When a self-supporting (101)-cut sheet of tetragonal anatase (I41/amd) TiO2 made up of 4 layers of cations (under -2% biaxial strain, clean surfaces) is calculated with r²SCAN+rVV10 (remark: not checked against measurements), the average bond length d_avg of surface O coordinated to 2 metal atoms is 1.82 Å, the average net atomic charge (Bader) of surface oxygen with 2 cation neighbors is -1.03 e, the average bond length d_avg of surface O coordinated to 3 metal atoms is 1.95 Å and the average net atomic charge (Bader) of surface oxygen with 3 cation neighbors is -1.21 e. When the unimolecular decomposition CHBrI⁻ → H⁻ + CBrI in vacuum is calculated with ωB97M-V//ωB97X-D3(BJ) (remark: not checked against measurements), the ΔE of dissociation at 0 K is 4.87 eV. When gaseous SiEt4 (name: tetraethylsilane) is calculated with r²SCAN-D4//ωB97X-D3(BJ) (remark: not checked against measurements), the IP_vert is 8.95 eV and the adiabatic ionization energy is 8.34 eV. We ran r²SCAN+rVV10 on single Bi atom on unsupported 1H-phase MoS2 monolayer with a pore left by removing one Mo and its full shell of six S (adsorbed state, relaxed) (remark: this method missed its lab check) and found that its absolute out-of-plane displacement from the sheet mid-plane is 0.00 Å. We ran r²SCAN+rVV10 on the reaction Si-O + HCl → Si-Cl + H-O of one molecule with one Si-O bond in carbon-doped oxide (SiCOH) with one CH3 per Si (amorphous Si22C22O33H66 model) (at one 1.64 Å bond picked for a low transition state, with the attacked Si bonded to O at 1.62, O at 1.64, O at 1.65 and C at 1.84 Å, and the leaving O to 2 Si at an angle of 127° to the bond, at the transition state) (remark: the glass is a bond-switching model) and found that its distance between the attacked Si and the leaving O is 2.10 Å, its distance between the attacked Si and the Cl of the molecule is 2.28 Å, its interatomic distance between the reacting molecule's Cl and the migrating H is 2.11 Å and its O(leaving)–H(transferred) distance is 0.98 Å. We ran DFT-PBEsol on C15 Al2Ca (space group Fd-3m) (r2SCAN structure) and found that its Sharvin conductance per unit area through the (001) plane is 0.663 ×10¹⁵ S/m², its Sharvin conductance per unit area through the (110) plane is 0.661 ×10¹⁵ S/m² and its Sharvin conductance per unit area through the (111) plane is 0.614 ×10¹⁵ S/m². When lone Fe atom on a substrate-free pristine 1T-SnS2 single layer (transition-state structure for through-plane migration across the sheet) is calculated with r²SCAN+rVV10, the sheet distortion energy (E_dist) is 3.30 eV. We ran ωB97M-V//ωB97X-D3(BJ) on the gas-phase electron-impact dissociative ionization e + TeBr2 → TeBr⁺ + Br + 2e (remark: not checked against measurements) and found that its thermochemical threshold at 0 K is 10.65 eV.